Relaxed structures from a DFT study of Hf on Si's site near the interface of orthorhombic Hf0.5Zr0.5O2(100) on amorphous SiO2

They can include metastable forms and reference structures, such as a clean host or a free molecule. Learned potentials proposed many of the starting structures, and made any amorphous part.

A periodic cell (Hf26O174Si36Zr25), relaxed in r2SCAN:
261
Lattice="11.3069 0 0 0.0483 11.343 0 0 0 25.8547" pbc="T T T"
O 7.722 9.199 0.012
O 6.243 7.284 0.068
O 11.039 10.266 0.147
O 6.706 0.986 0.169
O 3.682 7.641 0.169
O 9.293 1.89 0.298
O 1.193 6.744 0.29
O 2.552 10.925 0.326
O 4.827 4.307 0.47
Zr 2.392 1.778 0.873
Zr 9.058 4.059 1.022
Zr 0.162 8.451 1.043
Zr 4.755 6.156 1.143
Hf 1.119 4.932 1.193
Hf 8.089 7.331 1.24
Hf 3.664 9.494 1.309
Zr 6.92 10.672 1.335
Hf 10.543 0.579 1.407
Hf 5.825 2.855 1.373
O 4.222 1.61 1.78
O 10.902 3.644 1.858
O 8.817 10.854 1.868
O 6.582 6.083 2.032
O 1.932 8.619 1.997
O 3.079 5.612 2.319
O 9.889 7.963 2.425
O 0.96 1.068 2.485
O 7.677 3.33 2.468
O 1.983 3.378 2.515
O 8.902 5.629 2.498
O 5.341 10.154 2.489
O 4.311 7.863 2.657
O 11.091 10.203 2.681
O 6.478 1.081 2.753
O 7.432 8.678 2.78
O 0.651 6.217 2.891
O 9.808 1.621 3.14
O 5.271 3.939 3.093
O 3.067 10.742 3.056
Zr 2.47 7.345 3.578
Zr 9.332 9.684 3.63
Zr 4.661 0.58 3.679
Zr 0.22 2.803 3.677
Zr 7.048 5.077 3.732
Hf 3.411 4.077 3.923
Hf 7.979 1.775 4.019
Hf 10.247 6.348 3.965
Hf 5.711 8.607 4.012
Hf 1.272 10.858 3.976
O 3.494 2.024 4.473
O 10.319 4.266 4.496
O 5.852 6.544 4.519
O 1.288 8.766 4.516
O 8.082 11.06 4.519
O 2.789 5.795 4.985
O 9.564 8.077 5.008
O 0.526 1.246 5.054
O 7.319 3.508 5.103
O 5.083 10.344 5.062
O 1.669 3.554 5.245
O 8.469 5.819 5.211
O 3.946 8.087 5.236
O 6.169 1.285 5.34
O 10.729 10.356 5.257
O 4.685 4.255 5.712
O 0.19 6.513 5.673
O 6.999 8.803 5.659
O 2.503 11.084 5.718
O 9.205 2.001 5.767
Zr 2.322 1.808 6.296
Zr 9.122 4.067 6.306
Zr 4.589 6.33 6.267
Zr 0.093 8.609 6.256
Zr 6.876 10.895 6.297
Hf 10.391 0.604 6.617
Hf 1.351 5.13 6.622
Hf 8.137 7.413 6.597
Hf 3.666 9.679 6.614
Hf 5.854 2.888 6.668
O 6.442 6.224 7.111
O 1.937 8.561 7.128
O 4.151 1.733 7.198
O 10.965 3.968 7.161
O 8.7 10.825 7.178
O 0.841 1.117 7.607
O 3.12 5.666 7.637
O 9.899 7.944 7.626
O 7.63 3.43 7.737
O 5.427 10.223 7.673
O 8.794 5.68 7.84
O 11.053 10.2 7.827
O 2.001 3.387 7.944
O 4.294 7.97 7.852
O 6.547 1.151 7.982
O 0.747 6.264 8.323
O 7.523 8.55 8.32
O 9.78 1.748 8.429
O 5.237 3.964 8.419
O 3.084 10.806 8.382
Zr 6.951 5.221 8.921
Zr 2.512 7.427 8.865
Zr 9.23 9.732 8.891
Zr 4.766 0.633 8.975
Zr 0.19 2.877 8.961
Hf 1.234 10.815 9.145
Hf 10.222 6.42 9.182
Hf 5.705 8.705 9.291
Hf 7.947 1.93 9.356
Hf 3.426 4.028 9.351
O 5.697 6.61 9.677
O 1.216 8.756 9.65
O 10.316 4.357 9.826
O 3.547 1.969 9.999
O 8.305 11.277 9.977
O 0.65 1.204 10.107
O 2.729 5.817 10.241
O 9.618 8.152 10.234
O 5.161 10.459 10.276
O 7.303 3.704 10.421
O 8.415 5.982 10.406
O 10.726 10.377 10.364
O 3.892 8.207 10.536
O 6.2 1.451 10.636
O 1.606 3.537 10.641
O 7.04 8.956 10.935
O 4.666 4.304 11.048
O 11.321 6.548 11.021
O 2.269 10.828 11.127
O 9.172 2.212 11.152
Zr 4.454 6.411 11.442
Zr 2.191 1.54 11.524
Zr 9.044 4.287 11.507
Zr 0.155 8.67 11.454
Hf 10.001 0.411 11.663
Zr 6.753 10.96 11.7
Hf 8.251 7.572 11.841
Hf 1.233 5.26 11.858
Hf 5.905 3.046 12.107
O 6.389 6.414 12.146
O 1.847 8.234 12.304
Hf 3.369 9.516 12.334
O 10.863 3.992 12.535
O 0.283 1.478 12.591
O 8.482 11.112 12.606
O 3.008 5.811 12.834
O 9.898 8.207 12.894
O 11.004 10.346 12.949
O 3.48 0.97 12.984
O 8.773 5.824 13.008
O 5.19 10.388 13.122
O 6.093 1.275 13.151
O 7.435 3.827 13.229
O 4.611 7.773 13.175
O 1.888 3.272 13.286
Si 0.277 2.855 13.413
O 7.296 8.319 13.533
O 4.529 3.423 13.568
Si 6.104 7.277 13.562
Si 4.808 0.506 13.808
O 0.798 5.859 13.778
Si 10.355 9.306 14.026
Si 7.781 5.175 14.145
O 2.709 9.871 14.199
Si 2.277 6.128 14.324
Si 3.165 3.515 14.386
O 6.458 6.051 14.604
O 11.008 2.595 14.85
O 0.312 8.721 14.831
O 9.233 9.668 15.133
O 2.892 4.892 15.178
O 2.546 7.442 15.197
Si 1.881 8.926 15.2
O 4.774 0.676 15.435
O 2.881 2.359 15.483
O 8.631 4.987 15.498
O 0.377 0.238 16.07
Si 11.07 1.716 16.203
Si 4.124 1.854 16.379
O 9.432 7.382 16.406
O 5.111 3.155 16.525
O 9.528 1.556 16.648
Si 9.191 8.981 16.616
Si 9.376 5.793 16.701
O 1.794 9.497 16.735
O 10.791 5.034 16.936
O 0.587 2.631 17.248
Si 0.559 10.422 17.226
O 7.547 3.113 17.36
O 7.766 9.268 17.384
O 10.451 9.625 17.436
Si 6.072 3.608 17.749
O 3.663 1.47 17.89
Si 8.753 2.215 17.901
Si 11.151 3.855 18.002
O 6.121 5.191 18.117
O 8.672 5.605 18.132
O 0.892 11.16 18.628
O 9.834 3.157 18.684
O 8.122 1.017 18.759
Si 7.04 9.009 18.843
Si 7.342 5.875 18.979
O 5.571 2.8 19.056
O 0.867 4.446 19.073
O 5.426 9.2 19.135
O 7.272 7.458 19.163
Si 4.234 1.942 19.354
O 1.215 7.046 19.729
O 7.761 10.005 19.897
Si 8.439 0.094 20.038
Si 0.322 10.998 20.137
O 4.647 0.624 20.159
Si 1.181 5.497 20.218
O 10.055 11.216 20.163
O 3.292 2.791 20.385
O 7.474 5.185 20.428
O 3.106 8.688 20.541
Si 4.72 8.894 20.589
O 0.612 9.488 20.599
Si 1.576 8.235 20.781
O 2.599 5.215 20.917
O 0.928 0.727 21.139
O 5.07 4.518 21.147
O 5.407 7.579 21.223
O 7.94 0.907 21.317
Si 3.574 4.039 21.42
O 0.048 5.393 21.382
Si 4.617 0.268 21.742
Si 6.566 4.729 21.686
O 5.008 10.042 21.703
O 7.174 3.338 22.232
O 1.164 7.645 22.289
O 3.188 0.527 22.391
Si 7.188 1.742 22.445
Si 1.62 0.847 22.596
O 5.686 1.157 22.568
Si 0.344 6.221 22.729
O 6.479 5.871 22.839
Si 5.529 7.204 22.802
O 3.447 3.792 23.024
O 1.402 2.336 23.208
O 4.055 7.057 23.416
O 10.207 6.399 23.471
O 6.317 8.422 23.581
O 1.094 11.079 23.606
O 8.044 1.488 23.798
O 1.431 5.692 23.76
Si 2.555 3.024 24.158
Hf 2.377 7.354 24.505
O 3.369 1.873 24.944
Si 9.866 6.169 25.033
O 1.479 9.047 24.998
Si 6.316 8.7 25.156
Si 1.153 10.762 25.207
Si 7.884 1.865 25.333
O 1.961 3.72 25.58
O 8.408 5.698 25.638
O 7.346 3.345 25.727
O 10.696 4.956 25.729
O 0.663 1.057 25.779
O 9.901 7.588 25.802
O 5.308 9.81 25.799

A periodic cell (Hf26O174Si36Zr25, charge +2), relaxed in r2SCAN:
261
Lattice="11.3069 0 0 0.0483 11.343 0 0 0 25.8547" pbc="T T T"
O 2.752 6.584 0.109
O 4.843 7.753 0.148
O 11.088 10.258 0.114
O 6.757 1.09 0.162
O 9.329 1.934 0.282
O 1.295 6.671 0.277
O 7.332 8.815 0.253
O 4.85 4.275 0.415
O 2.568 10.919 0.372
Zr 2.418 1.747 0.89
Zr 9.049 4.105 1.015
Zr 0.201 8.57 1.147
Hf 5.853 2.849 1.338
Hf 1.111 4.822 1.252
Zr 4.649 6.004 1.295
Zr 6.92 10.759 1.302
Hf 10.556 0.584 1.371
Hf 8.262 7.388 1.425
Hf 3.727 9.567 1.402
O 8.844 10.74 1.737
O 4.268 1.605 1.793
O 10.883 3.608 1.848
O 6.574 6.271 1.895
O 2.03 8.54 1.915
O 7.667 3.351 2.433
O 0.96 1.045 2.491
O 1.977 3.339 2.529
O 3.056 5.552 2.471
O 8.892 5.627 2.548
O 9.972 7.947 2.492
O 5.436 10.107 2.507
O 6.519 1.069 2.733
O 4.261 7.871 2.713
O 11.125 10.178 2.652
O 0.644 6.192 2.864
O 5.267 4.076 2.999
O 7.554 8.619 2.986
O 3.11 10.73 3.046
O 9.798 1.571 3.117
Zr 4.711 0.579 3.716
Zr 0.212 2.775 3.704
Zr 7.057 5.116 3.695
Zr 2.477 7.342 3.67
Zr 9.345 9.699 3.696
Hf 7.994 1.796 4.038
Hf 3.423 4.065 4.002
Hf 10.292 6.331 4.034
Hf 5.741 8.579 4.049
Hf 1.283 10.875 4.005
O 3.536 2.009 4.474
O 10.34 4.257 4.499
O 5.849 6.521 4.503
O 1.294 8.781 4.486
O 8.1 11.074 4.51
O 9.596 8.095 5.045
O 0.533 1.247 5.064
O 7.316 3.551 5.063
O 2.79 5.791 5.05
O 5.096 10.339 5.07
O 8.487 5.832 5.216
O 6.194 1.293 5.326
O 1.689 3.536 5.257
O 3.964 8.072 5.275
O 10.766 10.373 5.255
O 4.694 4.241 5.705
O 0.232 6.519 5.678
O 6.989 8.8 5.709
O 2.521 11.079 5.705
O 9.209 2.01 5.755
Zr 2.335 1.797 6.334
Zr 9.118 4.08 6.33
Zr 4.598 6.328 6.321
Zr 0.099 8.624 6.298
Zr 6.882 10.893 6.33
Hf 8.15 7.414 6.633
Hf 3.68 9.678 6.647
Hf 10.387 0.616 6.653
Hf 5.866 2.886 6.691
Hf 1.368 5.117 6.671
O 6.455 6.214 7.112
O 1.948 8.558 7.127
O 4.168 1.725 7.197
O 10.965 3.968 7.163
O 8.713 10.81 7.17
O 0.853 1.113 7.613
O 9.925 7.938 7.644
O 7.642 3.426 7.728
O 3.145 5.654 7.672
O 5.441 10.221 7.69
O 11.058 10.205 7.836
O 8.801 5.682 7.853
O 4.301 7.969 7.871
O 6.559 1.15 7.978
O 2.008 3.383 7.956
O 0.76 6.254 8.335
O 7.539 8.539 8.341
O 9.786 1.741 8.422
O 5.244 3.953 8.42
O 3.09 10.811 8.381
Zr 2.525 7.425 8.903
Zr 9.236 9.725 8.923
Zr 4.783 0.631 9.004
Zr 0.197 2.877 8.988
Zr 6.958 5.215 8.951
Hf 10.233 6.41 9.212
Hf 1.246 10.808 9.171
Hf 5.717 8.696 9.324
Hf 7.956 1.92 9.381
Hf 3.436 4.022 9.388
O 5.704 6.6 9.685
O 1.216 8.749 9.653
O 10.318 4.348 9.832
O 3.554 1.961 10.01
O 8.308 11.269 9.974
O 0.655 1.203 10.113
O 9.624 8.146 10.248
O 2.734 5.815 10.263
O 5.163 10.455 10.29
O 7.312 3.694 10.423
O 8.424 5.974 10.423
O 10.734 10.372 10.378
O 3.903 8.201 10.543
O 6.208 1.442 10.644
O 1.619 3.532 10.651
O 7.048 8.951 10.947
O 11.329 6.539 11.035
O 4.678 4.301 11.058
O 2.264 10.818 11.133
O 9.183 2.201 11.154
Zr 2.196 1.529 11.547
Zr 9.043 4.279 11.53
Zr 4.452 6.41 11.471
Zr 0.162 8.663 11.478
Hf 10.013 0.401 11.686
Zr 6.753 10.948 11.728
Hf 1.24 5.256 11.888
Hf 8.256 7.563 11.868
Hf 5.901 3.034 12.136
O 6.388 6.418 12.158
O 1.86 8.22 12.305
Hf 3.369 9.518 12.375
O 10.87 3.985 12.531
O 0.293 1.468 12.595
O 8.486 11.106 12.613
O 3.02 5.798 12.861
O 9.907 8.193 12.906
O 3.48 0.926 12.994
O 8.771 5.813 13.025
O 11.009 10.331 12.964
O 5.204 10.37 13.147
O 6.09 1.262 13.165
O 7.432 3.822 13.236
O 4.61 7.774 13.19
O 1.884 3.258 13.304
Si 0.272 2.846 13.42
O 7.299 8.316 13.546
O 4.514 3.394 13.575
Si 6.104 7.277 13.58
Si 4.812 0.487 13.834
O 0.806 5.848 13.798
Si 10.359 9.29 14.046
Si 7.775 5.167 14.165
O 2.703 9.854 14.224
Si 3.158 3.491 14.413
Si 2.285 6.112 14.356
O 6.45 6.045 14.614
O 10.955 2.579 14.833
O 0.315 8.697 14.844
O 9.229 9.652 15.141
O 2.893 4.869 15.204
O 2.551 7.428 15.225
Si 1.878 8.907 15.23
O 4.77 0.656 15.457
O 2.866 2.325 15.496
O 8.617 4.973 15.519
O 0.336 0.21 16.033
Si 11.024 1.686 16.179
Si 4.109 1.829 16.401
O 9.409 7.37 16.424
O 5.079 3.142 16.533
O 9.485 1.526 16.627
Si 9.173 8.971 16.626
Si 9.362 5.782 16.721
O 1.778 9.495 16.757
O 10.778 5.021 16.947
O 0.552 2.598 17.217
Si 0.53 10.422 17.213
O 7.513 3.093 17.359
O 7.746 9.269 17.386
O 10.433 9.613 17.447
Si 6.046 3.61 17.745
O 3.663 1.448 17.92
Si 8.717 2.184 17.884
Si 11.119 3.812 17.983
O 6.104 5.197 18.088
O 8.664 5.587 18.156
O 0.85 11.204 18.598
O 8.093 0.983 18.743
O 9.803 3.118 18.668
Si 7.019 9.002 18.839
Si 7.314 5.869 18.968
O 5.54 2.841 19.077
O 0.836 4.375 19.075
O 5.401 9.196 19.143
O 7.245 7.451 19.153
Si 4.229 1.947 19.375
O 1.186 7.001 19.673
O 7.734 9.985 19.91
Si 8.414 0.075 20.028
Si 0.296 11.002 20.102
O 4.689 0.65 20.198
Si 1.087 5.463 20.191
O 10.03 11.195 20.178
O 3.262 2.781 20.403
O 7.403 5.18 20.426
O 0.62 9.476 20.507
O 3.104 8.589 20.563
Si 4.713 8.88 20.593
Si 1.546 8.208 20.69
O 2.444 5.173 21
O 0.914 0.691 21.139
O 4.967 4.588 21.164
O 5.468 7.606 21.249
O 7.916 0.902 21.302
O 11.166 5.441 21.282
Si 3.495 4.033 21.437
Si 6.488 4.715 21.666
O 4.944 10.019 21.727
Si 4.619 0.26 21.767
O 7.066 3.312 22.205
O 1.055 7.639 22.221
O 3.189 0.561 22.396
Si 7.169 1.724 22.434
Si 1.613 0.819 22.584
O 5.703 1.08 22.642
Si 0.127 6.238 22.638
Si 5.532 7.177 22.803
O 6.441 5.833 22.86
O 3.384 3.798 23.052
O 1.366 2.29 23.228
O 3.999 7.06 23.323
O 10.042 6.462 23.458
O 1.14 11.021 23.6
O 1.203 5.699 23.687
O 8.085 1.531 23.767
O 6.223 8.308 23.767
Hf 2.266 7.335 24.132
Si 2.518 2.986 24.168
O 3.368 1.867 24.964
O 1.611 9.008 25.026
Si 9.815 6.273 25.052
Si 1.221 10.736 25.199
Si 7.94 1.941 25.289
Si 5.913 8.728 25.279
O 1.896 3.677 25.582
O 7.413 3.429 25.677
O 8.362 5.878 25.702
O 0.695 1.038 25.773
O 10.664 5.079 25.78
O 10.03 7.67 25.839
O 5.282 10.158 25.752

A periodic cell (Hf26O174Si36Zr25, charge +1, net moment 1 μB), relaxed in r2SCAN:
261
Lattice="11.3069 0 0 0.0483 11.343 0 0 0 25.8547" pbc="T T T"
O 2.874 5.892 0.089
O 9.878 7.727 0.074
O 4.663 7.75 0.103
O 6.763 1.057 0.159
O 0.968 6.92 0.199
O 11.33 10.073 0.159
O 9.351 1.883 0.286
O 7.211 8.742 0.257
O 4.906 4.237 0.4
O 2.641 11.072 0.498
Zr 2.369 1.822 0.905
Zr 9.061 4.104 1.001
Hf 1.126 4.988 1.038
Hf 10.58 0.503 1.33
Hf 5.865 2.808 1.33
Zr 4.609 5.937 1.32
Zr 0.121 8.437 1.345
Hf 3.666 9.533 1.292
Zr 6.893 10.704 1.279
Hf 8.197 7.384 1.435
O 8.845 10.677 1.674
O 4.239 1.654 1.818
O 10.893 3.682 1.798
O 6.545 6.284 1.893
O 2.021 8.529 1.947
O 7.648 3.353 2.42
O 0.944 1.068 2.478
O 1.969 3.429 2.473
O 8.867 5.621 2.541
O 5.367 10.129 2.452
O 3.082 5.62 2.599
O 9.86 7.947 2.589
O 6.512 1.047 2.72
O 4.267 7.89 2.704
O 11.079 10.196 2.714
O 0.604 6.316 2.793
O 5.246 4.099 2.986
O 7.49 8.694 2.964
O 9.786 1.586 3.063
O 3.075 10.716 3.084
Zr 0.21 2.817 3.611
Zr 4.661 0.583 3.668
Zr 7.025 5.126 3.679
Zr 2.503 7.385 3.689
Zr 9.3 9.721 3.726
Hf 7.988 1.815 4.002
Hf 3.391 4.09 4.007
Hf 10.278 6.331 4.034
Hf 5.704 8.614 4.023
Hf 1.269 10.902 4.009
O 3.496 2.018 4.468
O 10.328 4.267 4.481
O 5.838 6.549 4.509
O 1.258 8.802 4.504
O 8.08 11.109 4.509
O 0.509 1.288 5.045
O 7.302 3.565 5.048
O 2.762 5.821 5.104
O 9.573 8.113 5.074
O 5.076 10.36 5.061
O 1.666 3.567 5.24
O 8.468 5.846 5.212
O 6.17 1.316 5.314
O 3.944 8.097 5.275
O 10.733 10.395 5.279
O 9.183 2.026 5.742
O 4.682 4.262 5.703
O 0.203 6.526 5.681
O 6.979 8.828 5.7
O 2.481 11.098 5.734
Zr 2.307 1.823 6.309
Zr 9.105 4.093 6.308
Zr 4.583 6.347 6.316
Zr 0.081 8.644 6.294
Zr 6.857 10.921 6.312
Hf 10.372 0.643 6.633
Hf 8.133 7.435 6.621
Hf 3.66 9.703 6.642
Hf 5.851 2.897 6.67
Hf 1.359 5.137 6.668
O 6.44 6.233 7.114
O 1.935 8.57 7.132
O 4.144 1.744 7.192
O 10.948 3.981 7.158
O 8.69 10.837 7.17
O 0.832 1.136 7.612
O 7.626 3.443 7.715
O 3.141 5.664 7.694
O 9.906 7.957 7.653
O 5.422 10.243 7.683
O 8.788 5.696 7.848
O 11.041 10.226 7.836
O 1.992 3.403 7.949
O 4.287 7.989 7.869
O 6.538 1.17 7.972
O 0.748 6.274 8.336
O 7.522 8.559 8.34
O 9.767 1.763 8.421
O 5.234 3.964 8.419
O 3.074 10.823 8.39
Zr 6.945 5.231 8.936
Zr 2.511 7.442 8.897
Zr 9.221 9.746 8.908
Zr 4.76 0.653 8.989
Zr 0.181 2.893 8.974
Hf 10.215 6.432 9.202
Hf 1.224 10.83 9.162
Hf 5.703 8.715 9.312
Hf 7.938 1.938 9.364
Hf 3.424 4.047 9.373
O 5.69 6.616 9.683
O 1.201 8.77 9.65
O 10.309 4.365 9.832
O 3.533 1.979 10.005
O 8.285 11.286 9.97
O 0.634 1.222 10.116
O 9.609 8.166 10.248
O 2.719 5.833 10.267
O 5.151 10.474 10.28
O 7.302 3.71 10.415
O 8.411 5.99 10.414
O 10.715 10.391 10.374
O 3.891 8.219 10.544
O 6.19 1.463 10.636
O 1.601 3.55 10.647
O 7.029 8.964 10.949
O 11.313 6.554 11.033
O 9.167 2.214 11.149
O 4.665 4.315 11.054
O 2.245 10.836 11.13
Zr 2.179 1.55 11.539
Zr 9.038 4.291 11.517
Zr 4.445 6.423 11.464
Zr 0.149 8.679 11.468
Hf 10.001 0.419 11.682
Zr 6.745 10.967 11.708
Hf 1.226 5.268 11.879
Hf 8.246 7.578 11.858
Hf 5.892 3.047 12.121
O 6.382 6.421 12.155
O 1.849 8.233 12.296
Hf 3.36 9.531 12.345
O 10.855 3.992 12.547
O 0.274 1.482 12.607
O 8.476 11.116 12.607
O 3.01 5.803 12.853
O 9.899 8.205 12.902
O 3.47 0.943 12.98
O 8.766 5.825 13.011
O 11.002 10.344 12.958
O 5.193 10.379 13.124
O 6.082 1.272 13.154
O 7.428 3.829 13.226
O 4.606 7.777 13.187
O 1.881 3.265 13.296
Si 0.268 2.858 13.435
O 7.294 8.319 13.546
O 4.511 3.402 13.572
Si 6.1 7.28 13.576
Si 4.801 0.494 13.814
O 0.799 5.853 13.797
Si 10.359 9.299 14.038
Si 7.777 5.173 14.15
O 2.707 9.863 14.205
Si 2.281 6.112 14.347
Si 3.154 3.493 14.406
O 6.454 6.048 14.611
O 0.32 8.708 14.83
O 11.009 2.597 14.874
O 9.238 9.659 15.142
O 2.887 4.87 15.198
O 2.557 7.431 15.207
Si 1.887 8.911 15.207
O 4.759 0.649 15.438
O 2.858 2.326 15.49
O 8.637 4.972 15.491
O 0.378 0.23 16.073
Si 11.062 1.703 16.221
Si 4.102 1.818 16.389
O 9.452 7.365 16.4
O 5.076 3.128 16.515
O 9.515 1.528 16.649
Si 9.201 8.962 16.621
Si 9.383 5.777 16.695
O 1.802 9.484 16.736
O 10.788 5.007 16.948
Si 0.567 10.41 17.223
O 0.563 2.609 17.287
O 7.513 3.076 17.336
O 7.77 9.231 17.383
O 10.46 9.611 17.439
Si 6.045 3.591 17.726
O 3.668 1.425 17.906
Si 8.717 2.182 17.891
Si 11.109 3.831 18.029
O 6.1 5.181 18.057
O 8.659 5.587 18.114
O 0.922 11.141 18.623
O 9.781 3.132 18.685
O 8.081 0.985 18.751
Si 7.048 8.973 18.841
Si 7.315 5.843 18.939
O 5.542 2.819 19.054
O 0.778 4.426 19.141
O 7.251 7.419 19.164
O 5.439 9.184 19.155
Si 4.237 1.917 19.366
O 1.279 7.022 19.75
O 7.797 9.95 19.891
Si 8.444 0.055 20.013
Si 0.324 10.945 20.113
O 10.068 11.223 20.112
O 4.705 0.621 20.185
Si 1.121 5.491 20.262
O 3.269 2.744 20.391
O 7.418 5.107 20.366
O 0.574 9.417 20.537
O 3.13 8.708 20.596
Si 4.752 8.884 20.615
Si 1.601 8.229 20.785
O 2.509 5.143 20.984
O 0.952 0.591 21.174
O 5.019 4.477 21.212
O 5.436 7.562 21.247
O 7.953 0.832 21.317
Si 3.516 3.982 21.445
O 11.242 5.518 21.388
Si 6.555 4.652 21.647
O 5.081 10.019 21.729
Si 4.67 0.243 21.762
O 7.194 3.278 22.187
O 1.184 7.692 22.324
O 3.238 0.491 22.403
Si 7.225 1.69 22.436
Si 1.656 0.705 22.616
O 5.727 1.118 22.615
Si 0.239 6.337 22.735
O 6.547 5.802 22.801
Si 5.54 7.076 22.787
O 3.345 3.738 23.043
O 1.365 2.178 23.219
O 4.051 6.819 23.33
O 10.132 6.619 23.513
O 1.229 10.907 23.653
O 8.113 1.463 23.778
O 1.28 5.71 23.756
O 6.173 8.231 23.766
Si 2.48 2.925 24.153
Hf 2.481 7.189 24.434
O 3.382 1.884 24.987
Si 9.778 6.349 25.067
O 2.255 9.095 25.11
Si 7.964 1.896 25.296
Si 5.813 8.685 25.253
Si 1.412 10.66 25.259
O 1.741 3.564 25.527
O 7.444 3.389 25.657
O 10.624 5.106 25.722
O 8.329 5.878 25.685
O 5.255 10.147 25.691
O 0.691 0.962 25.765
